{"formula": "ZrTiNbSb", "sg": "I4/mmm", "xc": "r2SCAN+SOC", "mean density of states in a window of roughly ±0.4 eV centred on E_F [states/eV per atom]": 0.711, "mixing enthalpy with respect to P4/mmm Ti₂NbSb and P4/mmm Zr₂NbSb [meV/atom]": 35.63}
{"formula": "Ag₈AlGa₅", "sg": "Pm", "xc": "DFT-PBEsol", "formation energy per atom [eV per atom]": -0.03}
{"formula": "MnRh3Al4", "sg": "P4/mmm", "xc": "DFT (r2SCAN)", "magnetic moment per atom [μ_B/atom]": 0.31}
{"formula": "MgMoO₄", "sg": "C2/c", "xc": "r2SCAN+D3(BJ)-ATM", "remark": "doubtful", "hole effective mass (harmonic mean over directions) [m0]": 1.452}
{"formula": "CoNiCuSi", "sg": "F4̄3m", "case": "neutral antisite silicon on the nickel sublattice, 32-atom cell, μ_i = μ_i(pure element)", "xc": "DFT-PBEsol", "defect formation enthalpy ΔH_f [eV]": 1.58}
{"formula": "Sc3RhGa3Si2", "sg": "P-62m", "xc": "DFT-PBEsol", "remark": "without LO-TO splitting", "highest Γ-point phonon frequency [cm^-1]": 338}
{"formula": "Ba₆PtAs₂", "sg": "P1̄", "case": "palladium incorporated on the platinum sublattice, 1/4 substitution", "xc": "r2SCAN+rVV10", "remark": "doubtful: it includes the strain energy of another functional's geometry", "ΔE_sub [eV]": 0.76}
{"formula": "IrRhAl₄", "case": "(010) thin film, around 7 Å in thickness, indices relative to the ordered structure's axes, outermost Al exchanged for Pt", "xc": "DFT-PBEsol", "vacuum work function [eV]": 5.35}
{"formula": "Ca2MgIn6", "case": "(10-10) film, about 11 Å thick (on the ordered crystal's own axes), with Ga for the outermost In", "xc": "DFT (r2SCAN)", "mean density of states in a window of roughly ±0.2 eV centred on E_F [states/eV per atom]": 0.366}
{"formula": "Ti3IrRh2", "sg": "P4/mmm", "case": "Nb substituting for Ti (next to 8 Rh and 4 Ti), 1 in 12", "xc": "DFT-PBEsol", "ΔE_sub [eV]": 0.77}
{"formula": "CdAl₄Sb₂As₂Se", "sg": "Pm", "xc": "TM", "calculated band gap [eV]": 0.84}
{"formula": "Ti2RhPtCuAgAl2", "sg": "I-4", "xc": "HISS+SOC", "calculated band gap [eV]": 0.00}
{"formula": "HfFeRhAl", "sg": "F4̄3m", "xc": "SevenNet-l3i5 (machine-learned potential)", "bulk modulus K [GPa]": 208}
{"formula": "CrB₂", "sg": "R3̄m", "case": "(112̄0) surface, 7.2 Å thick film", "xc": "DFT (r2SCAN)", "calculated band gap [eV]": 0.00, "lab value": "bulk CrB2 (P6/mmm): band gap = 0 eV (a metal, no gap)"}
{"formula": "TiMo₃", "sg": "Cmmm", "xc": "hybrid DFT (HSE06)", "mean density of states in a window of roughly ±0.4 eV centred on E_F [states/eV per atom]": 0.634}
{"formula": "Pt₃Ag", "sg": "R3̄m", "case": "(112̄0) surface, 6.9 Å thick film", "xc": "hybrid DFT (HSE06)", "vacuum work function [eV]": 4.63}